Task: estimate the r2SCAN meta-GGA result for Pb4Y3BiO14 [R-3m, #166].
Answer: Bi 6s PDOS per atom integrated over occupied states 1.9, mean energy of the filled bismuth 6s states measured from the valence band edge -8.02 eV, Bi 6p PDOS per atom integrated over occupied states 1.2, mean energy of the filled bismuth 6p states measured from the valence band edge -3.40 eV, O 2p PDOS per atom integrated over occupied states 4.9 and mean energy of the filled oxygen 2p states measured from the valence band edge -2.15 eV

Task: estimate the r2SCAN meta-GGA result for KCe(NH2)4 [C2/c, #15].
Answer: N 2p PDOS per atom integrated over occupied states 4.3, mean energy of the filled nitrogen 2p states measured from the valence band edge -5.25 eV, H 1s PDOS per atom integrated over occupied states 0.4 and mean energy of the filled hydrogen 1s states measured from the valence band edge -8.22 eV

Q: What does r²SCAN+rVV10 give for C13H10ClNO3S [P-1, #2]?
A: The N 2p PDOS per atom integrated over occupied states is 3.8, the mean energy of the filled nitrogen 2p states measured from the valence band edge is -5.39 eV, the S 3p PDOS per atom integrated over occupied states is 1.5, the mean energy of the filled sulfur 3p states measured from the valence band edge is -7.40 eV, the Cl 3p PDOS per atom integrated over occupied states is 5.1 and the mean energy of the filled chlorine 3p states measured from the valence band edge is -2.78 eV.

Task: estimate the r2SCAN meta-GGA result for Na2[B(OH)4]Cl [P4/nmm].
Answer: Cl 3p PDOS per atom integrated over occupied states 5.7 and mean energy of the filled chlorine 3p states measured from the valence band edge -1.54 eV

Q: What does r2SCAN meta-GGA give for Y2MgCu2 [C2/c, #15]?
A: The Y 4d PDOS per atom integrated over occupied states is 2.3, the mean energy of the filled yttrium 4d states measured from the Fermi level is -1.75 eV, the Cu 3d PDOS per atom integrated over occupied states is 9.7 and the mean energy of the filled copper 3d states measured from the Fermi level is -3.29 eV.

Task: estimate the r2SCAN meta-GGA result for Y2Pt4Zn3Al [P-4m2, #115].
Answer: Y 4d PDOS per atom integrated over occupied states 2.0, mean energy of the filled yttrium 4d states measured from the Fermi level -2.90 eV, Pt 5d PDOS per atom integrated over occupied states 9.2, mean energy of the filled platinum 5d states measured from the Fermi level -3.58 eV, Zn 3d PDOS per atom integrated over occupied states 9.9 and mean energy of the filled zinc 3d states measured from the Fermi level -7.44 eV

Q: What does r2SCAN meta-GGA give for LaMg5Rh6 [Cmmm, #65]?
A: The La 5d PDOS per atom integrated over occupied states is 2.7, the mean energy of the filled lanthanum 5d states measured from the Fermi level is -2.79 eV, the La 4f PDOS per atom integrated over occupied states is 0.4, the mean energy of the filled lanthanum 4f states measured from the Fermi level is -1.72 eV, the Rh 4d PDOS per atom integrated over occupied states is 8.7 and the mean energy of the filled rhodium 4d states measured from the Fermi level is -1.94 eV.

Task: estimate the r2SCAN meta-GGA result for La3Pd2Ag9 [Immm].
Answer: La 5d PDOS per atom integrated over occupied states 2.2, mean energy of the filled lanthanum 5d states measured from the Fermi level -2.42 eV, La 4f PDOS per atom integrated over occupied states 0.2, mean energy of the filled lanthanum 4f states measured from the Fermi level -2.28 eV, Pd 4d PDOS per atom integrated over occupied states 9.4 and mean energy of the filled palladium 4d states measured from the Fermi level -2.75 eV

Q: What does r2SCAN meta-GGA give for Ta3W2Ru [P4/mmm]?
A: The Ta 5d PDOS per atom integrated over occupied states is 3.9, the mean energy of the filled tantalum 5d states measured from the Fermi level is -2.74 eV, the W 5d PDOS per atom integrated over occupied states is 5.0, the mean energy of the filled tungsten 5d states measured from the Fermi level is -2.36 eV, the Ru 4d PDOS per atom integrated over occupied states is 7.3 and the mean energy of the filled ruthenium 4d states measured from the Fermi level is -3.29 eV.

Task: estimate the r2SCAN meta-GGA result for CaY2Ag3 [P-3m1, #164].
Answer: Y 4d PDOS per atom integrated over occupied states 2.2, mean energy of the filled yttrium 4d states measured from the Fermi level -1.75 eV, Ag 4d PDOS per atom integrated over occupied states 9.8 and mean energy of the filled silver 4d states measured from the Fermi level -5.13 eV

Task: estimate the r²SCAN+rVV10 result for Tl2InUS4 [P2/m, #10].
Answer: U 6d PDOS per atom integrated over occupied states 2.1, U 5f PDOS per atom integrated over occupied states 3.1, mean energy of the filled uranium 5f states measured from the Fermi level -0.68 eV, S 3p PDOS per atom integrated over occupied states 4.5 and mean energy of the filled sulfur 3p states measured from the Fermi level -3.74 eV

Task: estimate the r²SCAN+rVV10 result for C5H4N2O5Pb [P2_1/c, #14].
Answer: Pb 6s PDOS per atom integrated over occupied states 1.9, mean energy of the filled lead 6s states measured from the valence band edge -4.97 eV, Pb 6p PDOS per atom integrated over occupied states 0.9, mean energy of the filled lead 6p states measured from the valence band edge -3.48 eV, C 2p PDOS per atom integrated over occupied states 2.3 and mean energy of the filled carbon 2p states measured from the valence band edge -5.67 eV

Task: estimate the r2SCAN meta-GGA result for Ni6PtCu5 [Immm, #71].
Answer: Ni 3d PDOS per atom integrated over occupied states 8.9, mean energy of the filled nickel 3d states measured from the Fermi level -1.67 eV, Pt 5d PDOS per atom integrated over occupied states 9.1, mean energy of the filled platinum 5d states measured from the Fermi level -4.02 eV, Cu 3d PDOS per atom integrated over occupied states 9.7 and mean energy of the filled copper 3d states measured from the Fermi level -2.98 eV

Task: estimate the r2SCAN meta-GGA result for Gd6BiO12 [R-3].
Answer: Bi 6p PDOS per atom integrated over occupied states 1.1, mean energy of the filled bismuth 6p states measured from the Fermi level -4.10 eV, O 2p PDOS per atom integrated over occupied states 4.9 and mean energy of the filled oxygen 2p states measured from the Fermi level -1.93 eV

Q: What does r2SCAN meta-GGA give for Mg5Ga3 [I4/mcm]?
A: The Ga 4s PDOS per atom integrated over occupied states is 1.6, the mean energy of the filled gallium 4s states measured from the Fermi level is -6.25 eV, the Ga 4p PDOS per atom integrated over occupied states is 3.3 and the mean energy of the filled gallium 4p states measured from the Fermi level is -2.56 eV.

Q: What does r2SCAN meta-GGA give for ZrCu4Ga [F-43m, #216]?
A: The Ga 4p PDOS per atom integrated over occupied states is 2.8 and the mean energy of the filled gallium 4p states measured from the Fermi level is -3.75 eV.

Q: What does r2SCAN meta-GGA give for La3Ir3Si2 [Pnma, #62]?
A: The Si 3p PDOS per atom integrated over occupied states is 2.8 and the mean energy of the filled silicon 3p states measured from the Fermi level is -3.52 eV.

Task: estimate the r2SCAN meta-GGA result for CaYRh2In4 [Amm2].
Answer: In 5p PDOS per atom integrated over occupied states 2.2 and mean energy of the filled indium 5p states measured from the Fermi level -2.82 eV

Q: What does r2SCAN meta-GGA give for MnNiAl2 [P4/mmm, #123]?
A: The Mn 3d PDOS per atom integrated over occupied states is 5.9, the mean energy of the filled manganese 3d states measured from the Fermi level is -2.37 eV, the Ni 3d PDOS per atom integrated over occupied states is 9.0, the mean energy of the filled nickel 3d states measured from the Fermi level is -2.49 eV, the Al 3p PDOS per atom integrated over occupied states is 2.4 and the mean energy of the filled aluminum 3p states measured from the Fermi level is -4.22 eV.

Task: estimate the r2SCAN meta-GGA result for Sc3Ag2In3 [P-62m, #189].
Answer: In 5p PDOS per atom integrated over occupied states 2.5 and mean energy of the filled indium 5p states measured from the Fermi level -2.59 eV

Q: What does r2SCAN meta-GGA give for Am2Pd3AuSi4 [P-4m2, #115]?
A: The Am 6d PDOS per atom integrated over occupied states is 2.2, the mean energy of the filled americium 6d states measured from the Fermi level is -3.43 eV, the Am 5f PDOS per atom integrated over occupied states is 6.6, the mean energy of the filled americium 5f states measured from the Fermi level is -0.57 eV, the Pd 4d PDOS per atom integrated over occupied states is 9.2 and the mean energy of the filled palladium 4d states measured from the Fermi level is -3.70 eV.

Q: What does r2SCAN meta-GGA give for NaSrZn2F8 [I-4, #82]?
A: The Zn 3d PDOS per atom integrated over occupied states is 9.8, the mean energy of the filled zinc 3d states measured from the Fermi level is -3.52 eV, the F 2p PDOS per atom integrated over occupied states is 5.7 and the mean energy of the filled fluorine 2p states measured from the Fermi level is -1.67 eV.

Task: estimate the r²SCAN+rVV10 result for Sr4GeAs4 [P-43n, #218].
Answer: Ge 4s PDOS per atom integrated over occupied states 1.3, mean energy of the filled germanium 4s states measured from the valence band edge -9.45 eV, Ge 4p PDOS per atom integrated over occupied states 2.6, As 4s PDOS per atom integrated over occupied states 1.7, mean energy of the filled arsenic 4s states measured from the valence band edge -9.66 eV and As 4p PDOS per atom integrated over occupied states 4.5

Task: estimate the r2SCAN meta-GGA result for Rb3Dy2TmO6 [C2/m, #12].
Answer: Rb 4p PDOS per atom integrated over occupied states 5.9, mean energy of the filled rubidium 4p states measured from the valence band edge -10.01 eV, Dy 5d PDOS per atom integrated over occupied states 1.3, mean energy of the filled dysprosium 5d states measured from the valence band edge -1.64 eV, Tm 5d PDOS per atom integrated over occupied states 1.3 and mean energy of the filled thulium 5d states measured from the valence band edge -1.62 eV

Task: estimate the r2SCAN meta-GGA result for Sc2In3Ga3 [Pmmm, #47].
Answer: Ga 4s PDOS per atom integrated over occupied states 1.2, mean energy of the filled gallium 4s states measured from the Fermi level -6.10 eV, Ga 4p PDOS per atom integrated over occupied states 2.1 and mean energy of the filled gallium 4p states measured from the Fermi level -3.45 eV

Q: What does r²SCAN+U give for ZnMn2(PO4)2 [C2/c, #15]?
A: The O 2p PDOS per atom integrated over occupied states is 5.1 and the mean energy of the filled oxygen 2p states measured from the valence band edge is -4.21 eV.

Task: estimate the r2SCAN meta-GGA result for NaPb2NpO6 [P21/c].
Answer: Np 5f PDOS per atom integrated over occupied states 3.5, mean energy of the filled neptunium 5f states measured from the valence band edge -2.16 eV, O 2p PDOS per atom integrated over occupied states 4.6 and mean energy of the filled oxygen 2p states measured from the valence band edge -2.26 eV

Q: What does r²SCAN+rVV10 give for C6H8FeN4O3 [P-1, #2]?
A: The Fe 3d PDOS per atom integrated over occupied states is 6.5, the mean energy of the filled iron 3d states measured from the valence band edge is -1.99 eV, the C 2p PDOS per atom integrated over occupied states is 2.8, the mean energy of the filled carbon 2p states measured from the valence band edge is -5.73 eV, the O 2p PDOS per atom integrated over occupied states is 4.1 and the mean energy of the filled oxygen 2p states measured from the valence band edge is -6.22 eV.

Task: estimate the r2SCAN meta-GGA result for Pt4CuSn [C2/m, #12].
Answer: Pt 5d PDOS per atom integrated over occupied states 9.1, mean energy of the filled platinum 5d states measured from the Fermi level -3.09 eV, Cu 3d PDOS per atom integrated over occupied states 9.7, mean energy of the filled copper 3d states measured from the Fermi level -2.55 eV, Sn 5s PDOS per atom integrated over occupied states 1.3 and mean energy of the filled tin 5s states measured from the Fermi level -8.89 eV

Task: estimate the r2SCAN meta-GGA result for RaCrTeO6 [C2].
Answer: Cr 3d PDOS per atom integrated over occupied states 3.9, mean energy of the filled chromium 3d states measured from the valence band edge -2.89 eV, Te 5s PDOS per atom integrated over occupied states 0.7, mean energy of the filled tellurium 5s states measured from the valence band edge -9.87 eV, Te 5p PDOS per atom integrated over occupied states 1.2 and mean energy of the filled tellurium 5p states measured from the valence band edge -5.96 eV

Q: What does r2SCAN meta-GGA give for Ag4Te2S [C2/m]?
A: The S 3p PDOS per atom integrated over occupied states is 5.0 and the mean energy of the filled sulfur 3p states measured from the Fermi level is -3.32 eV.

Task: estimate the r2SCAN meta-GGA result for NiS [P4_2/mnm, #136].
Answer: Ni 3d PDOS per atom integrated over occupied states 8.7, mean energy of the filled nickel 3d states measured from the Fermi level -2.33 eV, S 3p PDOS per atom integrated over occupied states 4.6 and mean energy of the filled sulfur 3p states measured from the Fermi level -4.67 eV